Simulation summary

At the optB88-vdW+SOC level, LiRuF6 (P312) (biaxially strained by +2.4% in the (0001) plane) shows a calculated bandgap energy of 0.99 eV.

According to DFT-HSE06, ZnPb3S4 (C2/m) (remark: doubtful: it relaxed to a cell whose proportions differ from the given one's by over 8%) has a conduction-band effective mass of 0.23 m0.